DFT results

cubic AlGa$_2$ (Fd$\bar{3}$m, #227); PET-OMAD-S (machine-learned potential); formation energy 0.20 eV per atom
RbK2Cu3As2 (rubidium potassium copper arsenide) (R-3m, No. 166); MACE-MPA-0 (machine-learned potential); formation energy -0.31 eV per atom
chalcopyrite ZnGeP$_2$ (I$\bar{4}$2d, #122); DFT-LDA; formation energy -0.22 eV per atom [experiment: formation enthalpy -0.251 eV/atom]
monoclinic NaLiClI (Cc, #9); DFT (PBEsol); formation energy -1.58 eV per atom